First-principles data

Sr$_{4}$SnSiO$_{8}$ in F222 by DFT-HSE06 -> computed band gap 4.36 eV
Sr3In2Sn2 in Immm, (010) surface, 9.8 Å film by DFT-r2SCAN -> mean distance to the nearest neighbour 3.081 Å, distance between the film's outermost nuclei 7.522 Å, shortest distance between two atoms 2.795 Å